Calculated properties

ωB97X-D3(BJ) predicts that the transition state of the gas-phase ligand exchange Ir(acac)(cod) + SiH(CH3)3 → IrH(cod) + Si(CH3)3(OC(CH3)(CHC(CH3)(O))) (singlet path, step 2 of 2; acac: acetylacetonate, cod: 1,5-cyclooctadiene) has a r_Ir–O (bond cleaved in the reaction) of 2.19 Å, an Ir-O MBO (bond broken on reaction) of 0.34, a r_Si–H (bond cleaved in the reaction) of 2.74 Å, a Si-H MBO (bond broken on reaction) of 0.05, a d(Ir–H) for the bond formed by the reaction of 1.63 Å and a Mayer bond order of the new Ir–H bond made by the reaction of 0.87.